Computed values

rhombohedral ZrNb₂MoB₄ [R3̄m, no. 166]
functional: PBEsol
density of states within about 0.2 eV of the Fermi energy: 0.271 states/eV per atom

A15 V₃Al, +1.5% isotropic strain within the (001) plane
functional: BEEF-vdW
remark: doubtful
strain energy per atom: -0.719 meV per atom

tetragonal CaMnO₂ [P4/mmm, no. 123], with the lattice vectors of CaFeO₂
functional: r2SCAN
density of states within about 0.2 eV of the Fermi energy: 0.183 states/eV per atom
average Fermi velocity: 5.424 10⁵ m/s
spin polarization near E_F: 13.41 %
largest single-site spin moment (m_max): 3.507 Bohr magnetons

orthorhombic ordered Zr₂Al₀.₅In₀.₅ [Pmmn, no. 59]
functional: HSE06
theoretical energy band gap: 0.00 eV